{"formula": "unsupported 6-cation-layer slab model of the rutile (P42/mnm) TiO₂ (110) surface", "case": "2×1 cell, bare faces, 1 calcium in place of titanium and 1 oxygen vacancy per 38 Å² cell, dopants in the first cation layer from the surface", "xc": "one-shot HSE06 on r2SCAN+rVV10 orbitals and geometries", "remark": "not checked against measurements", "solution energy (taking up rock-salt CaO and giving off rutile TiO2) [eV per Ca]": -0.007}
{"formula": "substrate-free ZrO₂ film 6 cation layers thick, cut parallel to the (101) plane of the tetragonal P42/nmc crystal", "case": "indexing cell: 3.6 × 3.6 × 5.2 Å, surfaces: bare, defects per 45 Å² cell: 1 Ca_Zr and 1 V_O, dopant position: second cation layer", "xc": "PBEsol on r2SCAN+rVV10 geometries", "remark": "not checked against measurements", "E_sol per Ca (rocksalt CaO → monoclinic ZrO₂) [eV per Ca]": -0.713, "doping-induced change in the vacuum level difference (dopant-side surface minus opposite surface) [eV]": -0.79}